vdW-DF2 gives ScAsS4 (P-1) a conduction-band effective mass of 1.08 m_0.

PBEsol predicts that CsHg2TlSe4 (I222) has a conduction-band effective mass of 0.32 m_0.

BEEF-vdW predicts that RbLiPdF6 (P312) (remark: doubtful) has a conduction-band effective mass of 6.92 m_0.

PBEsol predicts that CsRbCdSnTe4 (I222) has a conduction-band effective mass of 0.33 m_0.

rVV10 gives a nanosheet of ordered HfS0.5Se1.5 (P21/m) (2 layers) (remark: doubtful) a conduction-band effective mass of 0.39 m_0.

r2SCAN gives SrNiO3 (P63mc) a conduction-band effective mass of 1.59 m_0.

r2SCAN predicts that ordered Cd0.8Hg0.2Te (Cm) has a conduction-band effective mass of 0.07 m_0.

PBEsol gives Ag2Al2S3O (C2) a conduction-band effective mass of 0.28 m_0.

PBEsol gives BaSrLaFeO6 (F-43m) (remark: not the ground state) a conduction-band effective mass of 0.95 m_0.

PBEsol gives CoRhAs2P2 (Pc) a conduction-band effective mass of 0.66 m_0.

r2SCAN predicts that AlGa3Ge4O14 (P1) has a conduction-band effective mass of 0.33 m_0.

r2SCAN gives CuAg3Ge2S6 (P1) a conduction-band effective mass of 0.15 m_0.

r2SCAN+rVV10 predicts that a nanosheet of MnPdO4 (C2/m) (2 layers) (remark: not the ground state; doubtful) has a conduction-band effective mass of 1.59 m_0.

HISS predicts that a sheet of In2Ga4Te5Se (Cm) (1 layer) has a conduction-band effective mass of 0.25 m_0.

LAK gives Ag2In4AsPTe4 (C222) a conduction-band effective mass of 0.06 m_0.

rVV10 gives a nanosheet of titanium trisulfide (Cmcm) (3 layers) (remark: doubtful: the gap is so narrow that the bands may be inverted) a conduction-band effective mass of 0.66 m_0.

PBEsol gives KSeO4 (P-1) a conduction-band effective mass of 1.39 m_0.

r2SCAN gives Sc4SiGe3O14 (P1) a conduction-band effective mass of 2.68 m_0.

rVV10 predicts that a nanosheet of LiScI4 (C2/m) (1 layer) (remark: doubtful) has a conduction-band effective mass of 0.82 m_0.

r2SCAN+D3(BJ)-ATM gives CsRbZn2P2 (P-3m1) a conduction-band effective mass of 0.40 m_0.

rVV10 predicts that a nanosheet of Te2SeO7 (Pmn21) (2 layers) has a conduction-band effective mass of 1.38 m_0.

r2SCAN gives K6H4ClF (C2/m) a conduction-band effective mass of 0.55 m_0.

TM gives CaYO2Cl (C2/m) a conduction-band effective mass of 0.45 m_0.

HISS gives Li2TlCl3 (P-4m2) a conduction-band effective mass of 0.76 m_0.

HSE06 predicts that Pb5GeSe6 (P-62m) has a conduction-band effective mass of 0.14 m_0.

rev-vdW-DF2 predicts that Pb2Sn2Te3Se (Cm) has a conduction-band effective mass of 0.19 m_0.

optB86b-vdW predicts that ordered MgS0.2Te0.8 (I-4m2) has a conduction-band effective mass of 0.21 m_0.

rVV10 gives GaSF (Pnnm) a conduction-band effective mass of 0.31 m_0.

r2SCAN predicts that CsK2InBr4 (I4/mmm) has a conduction-band effective mass of 0.52 m_0.

rev-vdW-DF2 predicts that a nanosheet of cadmium chloride (R-3m) (1 layer) has a conduction-band effective mass of 0.46 m_0.

PBEsol+D3(BJ) gives a sheet of Ag2TeCl6 (R-3) (2 layers) a conduction-band effective mass of 0.84 m_0.

LDA gives HfSiO4 (I41/amd) (remark: doubtful) a conduction-band effective mass of 3.05 m_0.